DFT results

gaseous CoCp(CO)(OH2)⁺, doublet, cation of: aqua(carbonyl)(cyclopentadienyl)cobalt by ωB97X-D3(BJ) => center-to-ligand d_min(Co–C) 1.850 Å, longest Co–C distance from the central atom to a ligand 2.132 Å, centre-to-ligand Co–O distance 1.966 Å, θ(C-Co-Cp) 125 °, carbon–cobalt–oxygen angle 100 °, θ(Cp-Co-O) 135 °